Computed values

## O vacancy with 2 N replacing 2 neighboring O near the a-SiO2/a-InGaZnO4 interface (model 2), a-InGaZnO4 side of interface 1, d = 6.6 Å
DFT (r2SCAN) results
remark: one site in one model; shallow levels aren't counted; the defect moves or rebonds away from this site; includes a wider rearrangement of the stack
energetically favored charge state with the Fermi level at the top of the valence band of amorphous InGaZnO4: 4 e
thermodynamically stable charge state for EF at the a-InGaZnO4 CBM: 2 e